First-principles data

## α-cristobalite SiO2(101) with 4.9 single silanols per nm², band of the symmetric Si-O stretch of O bonded to two Si (mixed with the symmetric Si-C stretch of CH3 bonded to Si; motion of the slab's own bonds; one mode per cell) at the reacting site after the step O-H* + SiMe2(NMe2)2 → O-SiMe2(NMe2)* + HNMe2, 1.6 nm² cell
rev-vdW-DF2 results
remark: such values missed their lab check in r2SCAN+rVV10; the product may have lower forms; less sure, as it couples to atoms that were held
harmonic wavenumber: 707 cm^-1